Simulation summary

With r2SCAN on HSE06 geometries, we obtain for a complex of a substitutional Pt impurity and O at an interstitial site in silicon (charge -1, spin 1/2, about Cs symmetry, nucleus: Si with 1 Pt at 2.29 Å and 3 Si at 2.32 to 2.40 Å, 2.29 Å from the atom with the most spin) (remark: sensitive to the k-mesh; rough, as it's sensitive to the k-mesh; the isotropic part lacks core polarization) a ²⁹Si a_iso of 21.3 MHz and an A_dip(²⁹Si) (A∥ = A_iso + 2A_dip) of -0.41 MHz.
Calculations on the reaction [C11H19O2]* + Hf(NMe2)4 → NMe2* + [C11H19O2]Hf(NMe2)3* (Hf(NMe2)4 = tetrakis(dimethylamido)hafnium) at a full inhibitor layer of 2,2,6,6-tetramethyl-3,5-heptanedione (enol) (bound by Hthd → C11H19O2* + ½ H2; 1.3 per nm²) on clean copper (111) surface (1.48 nm² cell, gas at 10 Pa) with transition-state theory on optB88-vdW//r2SCAN+rVV10 (remark: not checked against measurements; a product has no bond to the surface, and might desorb; an unconfirmed saddle; with estimated vibrations) yield a lg(k_rev/s⁻¹), T = 250 °C of 5.9.
With DFT (LDA), we obtain for polar orthorhombic (Pca21) HfO2 with Ti on 6.25% of the cation sites (stress-free, one quasi-random Hf30Ti2O64 cell) (remark: not checked against measurements) an a-axis length of 5.170 angstrom, a lattice parameter b of 4.958 angstrom and a lattice parameter c of 4.982 angstrom.
With HSE06 on r2SCAN geometries, we obtain for an O atom (bonded to 1 In and 3 Zn; 3.12 Å from the defect) at an O vacancy (charge +2; the missing O was bonded to 2 In, 1 Ga and 1 Zn; nearest metals In at 2.1 Å, Zn at 2.4 Å, Ga at 2.4 Å, In at 2.7 Å and In at 3.5 Å) in a-In–Ga–Zn–O with cation ratio In:Ga:Zn = 2:1:1 (remark: such values missed their lab check; a learned potential made the glass; the structure isn't a minimum in HSE06) a ¹⁷O quadrupole coupling C_Q (eQV_zz/h) of -3.75 MHz.
With optB88-vdW//r2SCAN+rVV10, we obtain for the reaction O-H* + AlCl3 → O-AlCl2* + HCl on a-SiO₂ slab with 4.1 surface OH per nm² (1.45 nm² cell) (remark: not checked against measurements; one patch of a glass that a learned potential made; the slab has a lower form) a reaction energy with the products still adsorbed, referenced to the separated reactants of -1.12 eV, a reaction energy between isolated reactants and isolated products of -0.81 eV and a product desorption energy of 0.31 eV.
With r2SCAN+rVV10, we obtain for the reaction N-H* + Hf(NO3)4 → N-Hf(NO3)3* + HNO3 on β-Si₃N₄(0001) with mixed OH/NH termination (6.0 and 6.0 groups per nm², respectively) (1.50 nm² cell) (remark: this method missed its lab check on barriers; includes a surface proton's move; other bonds change too; the slab has a lower form) an energy barrier with respect to the adsorbed state of 2.34 eV.
With optB88-vdW//rev-vdW-DF2, we obtain for the reaction NH3* + O* → NH2* + OH* on Ru(10-15) precovered with 8.9 O per nm² (1.35 nm² cell) (remark: not checked against measurements; the layer rearranges into a higher form than its reference, and a lower one may exist; the search may have missed a lower arrangement of the layer) a ΔrE for separately adsorbed species of -0.13 eV.
With PBE0-D3(BJ)/SMD//B3LYP-D4, we obtain for hydrolytic Si–O bond scission by water alone in aqueous Si(OH)₃-OHf(OH)₃ (a molecular model of hafnium silicate) (3 further explicit waters, in pure water, associative path) (remark: this method missed its lab check; the metal has fewer neighbors than in many solids, so may react far more easily than its film; the metal may hold too few waters; forms with a further bridge, which can be much lower, were left out) a Δ‡G at 25 °C (greatest increase from the reactants or any preceding local minimum) of 76.6 kJ mol⁻¹ and a base-10 logarithm of the per-bond Eyring rate (s⁻¹) in neat water at 25 °C of -0.6.
Calculations on a Ca dopant on an In site in indium phosphide (charge -1, no free-carrier scattering, 1e20 defects/cm³) with HSE06 (partly with r2SCAN force constants) + T-matrix and Boltzmann transport (remark: the same calculation in r2SCAN missed its lab check on dopants that give free carriers; the defect's scattering is probably a little low) yield a lattice thermal conductivity κL at 300 K for a boundary mean free path of 20 nm of 3.91 W/mK, a lattice thermal conductivity κL at 300 K for a boundary mean free path of 100 nm of 8.37 W/mK and a lattice thermal conductivity κL at 300 K for a boundary mean free path of 1000 nm of 15.0 W/mK.
Calculations on gaseous PH2(SiMe3) (name: (trimethylsilyl)phosphine) with ωB97M-V//ωB97X-D3(BJ) yield an energy of the relaxed cation relative to the cation at the neutral geometry of -0.80 eV.
With DFT (LDA), we obtain for wurtzite-structure GaN containing 16.7 at.% zinc and 16.7 at.% zirconium relative to total cations (stress-free, one quasi-random Ga32Zn8Zr8N48 cell) (remark: not checked against measurements) a square of the thickness-mode electromechanical coupling factor kt of 9.2 %.
With scalar-relativistic r2SCAN, we obtain for a free pair of neutral boron and arsenic atoms (lowest electronic state found, positive if the As end is positive) a μ at 0.8 Å separation of 1.00 D, a μ at 0.9 Å separation of 0.84 D, a μ at 1 Å separation of 0.47 D, a μ at 1.1 Å separation of 0.03 D, a μ at 1.2 Å separation of -0.33 D and a μ at 1.3 Å separation of -0.55 D.
With r2SCAN-D4//ωB97X-D3(BJ), we obtain for the gas-phase DI channel e⁻ + AlOCl₂ → 2e⁻ + AlOCl⁺ + Cl (remark: not checked against measurements) a thermodynamic energy threshold E_thr at 0 K of 13.27 eV.
With transition-state theory with Eckart tunneling on ωB97M-V//ωB97X-D3(BJ), we obtain for the Cu(acac)2 + Zn(C₂H₅)₂ → Cu(C₂H₅)(acac) + Zn(C₂H₅)(acac) ligand-transfer reaction in the gas phase (acac: acetylacetonate) (remark: not checked against measurements; overstated, as the saddle lies below the reactants) a log10(k∞/cm³ molecule⁻¹ s⁻¹) at 100 °C of -13.2, a log10(k∞/cm³ molecule⁻¹ s⁻¹) at 200 °C of -13.9, a log10(k∞/cm³ molecule⁻¹ s⁻¹) at 300 °C of -14.2 and a log10(k∞/cm³ molecule⁻¹ s⁻¹) at 400 °C of -14.5.
With binary-encounter-Bethe (BEB) theory on Hartree-Fock orbitals with an ωB97M-V threshold, we obtain for gaseous Mo(allyl)(CO) (name: (allyl)(carbonyl)molybdenum) (remark: not checked against measurements; Hartree-Fock's electronic state may differ from DFT's; a ground state's spin is unsure) a total ionization cross section at an incident electron energy of 8 eV of 0.221 Å², a total ionization cross section at an incident electron energy of 10 eV of 0.925 Å², a total ionization cross section at an incident electron energy of 12 eV of 2.06 Å², a total ionization cross section at an incident electron energy of 15 eV of 3.81 Å², a total ionization cross section at an incident electron energy of 20 eV of 7.14 Å² and a total ionization cross section at an incident electron energy of 30 eV of 11.9 Å².
Calculations on Co substituting for Si at the (112)[1-10] symmetric tilt grain boundary in C11b MoSi2 (one solute atom per 0.82 nm²) with RPBE (remark: not checked against measurements; the solute relaxes over 1 Å off that site) yield an E_seg at the most stable segregation site, relative to a substitutional site in bulk MoSi₂ (negative if bound) of -1.25 eV.
With B2GP-PLYP-D3(BJ)//ωB97X-D3(BJ), we obtain for gaseous GaBr2 (name: gallium dibromide) (remark: not checked against measurements) a VIE of 8.81 eV, an adiabatic ionization energy of 7.78 eV, a vertical EA of 2.41 eV, an EA (adiabatic) of 3.07 eV and a vertical detachment energy of the anion of 3.59 eV.
Calculations on atomic Cl adsorbed on TiN(111), with a full layer of NH in the places of the next N (coverage 1.08 per nm²) with r2SCAN+rVV10 (remark: an idealized termination) yield a net Bader charge of the adsorbate of -0.75 e, an adsorbate-induced work-function shift, Δφ of 2.35 eV and a size of the Hirshfeld-partitioned spin moment on the adsorbed species of 0.00 Bohr magnetons.
With a mean-field microkinetic model on rev-vdW-DF2 (worse than guessing on published processes), we obtain for thermal ALD of Al3Sc on Al/Sc-terminated Al3Sc(111) from Sc(Me-amd)Cp2, then AlI3, then H2 (doses: 10 Pa for 2 s then 100 Pa for 10 s then 100 Pa for 10 s, with 5 s purges, Me-amd: N,N'-dimethylacetamidinate) (remark: this model missed its lab check; the model has no sink for the precursor's carbon, so any that stays limits growth; saturation is unsure, as dense layers rebuild the surface; no growth of Al3Sc, with solid ScN favoured; that may be false, as this functional puts deposition too far uphill) a net Al GPC at 200 °C of 0.00 atoms/nm² and a net Sc GPC at 200 °C of 0.00 atoms/nm².
Calculations on a Si vacancy with added H near the interface of SiO2 on Si(001) (model 3) (3.4 Å into the Si from interface 1) with HISS (remark: one site in one model; includes a wider rearrangement of the stack; the same calculation in HSE06 missed its lab check) yield an Et − Ev (0/-1), Si of 0.96 eV.
With DD-PBE0, we obtain for one extra H2O molecule (intact or dissociated into two OH groups) in amorphous In-Ga-Zn-O (In:Ga:Zn = 3:2:1) (at a site beside a void where it rests at charge 0 as two hydroxyls, with O bonded to Zn at 2.08 Å, In at 2.13 Å, In at 2.25 Å, and O bonded to In at 2.13 Å, In at 2.46 Å) (remark: a learned potential made the glass; not checked against measurements, and a related check on crystals missed; one site in one model) a dissociation energy ΔE_diss (intact molecule → two hydroxyls) of 0.01 eV.
With ωB97M-V/SMD//B3LYP-D4 with no outer waters, we obtain for the aqueous equilibrium [Fe(CN)5(H2O)]³⁻ + CN⁻ ⇌ [Fe(CN)6]⁴⁻ + H2O (ligand, in any protonation state: cyanide) (remark: this method missed its lab check; the method's mean absolute error on like measurements is 8.1 log units; a species may have a lower form) a base-10 logarithm of the binding constant K at 25 °C of 9.0 and a ΔG° of reaction at 25 °C of -51.2 kJ mol⁻¹.
Calculations on the etch step SF6(g) → 5 F (each on 3 Nb) + SF (on 3 Nb) (SF6 breaking its S-F bond) on clean (110) surface of niobium (1.23 nm² cell) with transition-state theory on r2SCAN+rVV10 (remark: not checked against measurements) yield a log10 of the pseudo-first-order rate constant in s⁻¹ per free site, from the gas at 1 Torr and 600 °C of 4.3.
With DFT (r2SCAN), we obtain for a free-standing 1.53 nm diameter [2-1-10] nanowire of Os (P63/mmc) (36 atoms per repeat) a proportion of bulk bonds up to 3.21 Å long missing from the unrelaxed as-cut structure of 16 % and a fraction of undercoordinated atoms in the ideal bulk-cut structure of 50 %.
Calculations on the breaking of the Ga-As bond in a cluster model of GaAs, GaCl₂(H₂O)-AsH₂, on reaction with HBr in the aqueous phase (3 further explicit waters, etchant at 1 mol/L, its parts already together, a path on which the metal first binds the new group) with LC-ωPBE-D3(BJ)/SMD//B3LYP-D4 (remark: this method missed its lab check; the metal has fewer neighbors than in many solids, so may react far more easily than its film; the metal may hold too few waters; ωB97M-V's barriers on metals are below measured ones) yield a Δ‡G at 25 °C (greatest increase from the reactants or any preceding local minimum) of 29.8 kJ mol⁻¹ and a log10 of the pseudo-first-order Eyring rate constant per bond in s⁻¹ at 25 °C and 1 mol/L preassociated etchant of 7.6.
With ωB97X-D3(BJ), we obtain for gaseous AlH2(OH2)⁻ (singlet, in loosely held pieces, anion of: aquadihydridoaluminium) a zero-point energy of 0.920 eV, a lowest harmonic vibrational frequency of 104 cm⁻¹ and a highest harmonic vibrational frequency of 3736 cm⁻¹.
With HSE06 on r2SCAN+rVV10 geometries, we obtain for an isolated slab with 8 metal-atom layers built from bulk ferroelectric Pca21 ZrO₂ in the (101) orientation (polar axis c, with 1 × (NH2⁻ added on the positive face and H⁺ added on the negative face) per 37 Å² cell) (remark: this method missed its lab check; sensitive to the arrangement of H; the k-mesh can miss a band edge) an ionization energy from the bulk VBM at the positive polar surface of 7.05 eV and a bulk-referenced ionization potential of the negatively polarized surface of 6.80 eV.
Calculations on HCl adsorbed on graphite(0001) (coverage 0.77 per nm², intact) with r2SCAN+rVV10 yield a deformation energy of the substrate of 0.00 eV, an adsorbate deformation energy of 0.00 eV, an interaction term of the adsorption energy, with adsorbate and surface in their deformed geometries of -0.18 eV, a change in nonlocal dispersion energy on adsorption of -0.10 eV, a change in zero-point energy upon adsorption of 0.02 eV and a highest adsorbate harmonic frequency of 2877 cm⁻¹.
With r2SCAN+rVV10, we obtain for the reaction Ta-O + NH3 → Ta-NH2 + H-O of one molecule with one Ta-O bond in amorphous Ta2O5 (at one 1.92 Å bond picked for a low product, with the attacked Ta bonded to 5 O, and the leaving O to 2 Ta at an angle of 153° to the bond, with the molecule beside it, before it reacts) (remark: a learned potential made the glass) a net Bader charge of the tantalum atom under attack of 3.00 e, a partial charge (Bader) on the leaving O of -1.16 e, a q_Bader(N of the molecule) of -1.32 e and a transferred-H Bader charge of 0.46 e.
Calculations on the gas-phase protolysis ScCl3 + HN(CH3)2 → Sc(N(CH3)2)Cl2 + HCl with PBE0-D3(BJ)//ωB97X-D3(BJ) (remark: the same calculation in ωB97M-V missed its lab check on transition metals' reaction enthalpies) yield a molar reaction enthalpy ΔrH at T = 298 K of 77.9 kJ mol⁻¹.
With HSE06 (partly with r2SCAN force constants) + T-matrix and Boltzmann transport, we obtain for a H dopant on an O site in bixbyite indium oxide (Ia3̄) (charge +1, no free-carrier scattering, 1e20 defects/cm³) (remark: the same calculation in r2SCAN missed its lab check on dopants that give free carriers; the defect's scattering is probably a little low; rough, as an atom is too loosely held to be harmonic) a mean phonon-defect scattering rate τ⁻¹ at 0.5 THz from the force-constant perturbation VK alone of 0.10 ns⁻¹, a mean phonon-defect scattering rate τ⁻¹ at 1 THz from the force-constant perturbation VK alone of 2.3 ns⁻¹, a mean phonon-defect scattering rate τ⁻¹ at 1.5 THz from the force-constant perturbation VK alone of 29 ns⁻¹, a mean phonon-defect scattering rate τ⁻¹ at 2 THz from the force-constant perturbation VK alone of 90 ns⁻¹, a mean phonon-defect scattering rate τ⁻¹ at 3 THz from the force-constant perturbation VK alone of 50 ns⁻¹ and a mean phonon-defect scattering rate τ⁻¹ at 4 THz from the force-constant perturbation VK alone of 56 ns⁻¹.
With LAK + Boltzmann transport with a constant relaxation time, we obtain for YPdTl (P6̄2m) (r2SCAN structure) (remark: the same calculation in r2SCAN missed its lab check on Hall coefficients for a constant mean free path; a component's sign depends on the scattering that is assumed; so anisotropic that a polycrystal's value can lie far from the mean) a low-field Hall coefficient R0 for H ∥ a at T = 295 K of 1.99 ×10⁻¹⁰ m³/C, a RH (ordinary, B → 0, B ∥ c, T = 295 K, negative if electron-like) of 16.5 ×10⁻¹⁰ m³/C and an ordinary Hall effect (OHE) coefficient averaged over orientations at 295 K (weak field, negative for electrons) of 6.83 ×10⁻¹⁰ m³/C.